hydroxylated bixbyite In2O3(111), with 3.4 bridging OH per nm², surface In atom (bonded to 5 O, and to Cl of the adsorbate; 1.3 Å below the adsorbate-free surface's top heavy atom) beside reacted HCl (split into Cl (on In) and H (on O)), coverage 0.56 per nm²; HSE06 ΔSCF on r2SCAN+rVV10 geometries (remark: its lab check passed, but had no case like this; other products may be lower); XPS chemical shift of In 3d5/2 from the substrate component: 0.57 eV